Computed values

With r²SCAN, we obtain for Ga₃N₂ (Pm) an enthalpy of formation of -0.48 eV atom⁻¹.

With r²SCAN, we obtain for BClF₁₀ (P4/n) an enthalpy of formation of -1.35 eV atom⁻¹.

Calculations on Hg3Bi2P4 (Pm) with r2SCAN+rVV10 yield an enthalpy of formation of 0.02 eV atom⁻¹.

Calculations on O₈RuTi₃ (Cm) with r2SCAN+U yield an enthalpy of formation of -2.77 eV atom⁻¹.